Simulation summary

PBEsol run on As₃Cu₂Ga₆PTe₄ [Fmm2, no. 42] finished: E_mix (ref. CuGa₃As₂Te₂ and CuGa₃P₂Te₂, both P-4m2) = 0.835 meV per atom